At the MACE-MPA-0 (machine-learned potential) level, Co4Cu3Ag3Al4 intermetallic (space group P-1) (remark: doubtful: the cell and its end members may not have kept one structure) shows a mixing energy relative to Co2Ag3Al2 and Co2Cu3Al2 in the C2/m structure of 35.86 meV/atom.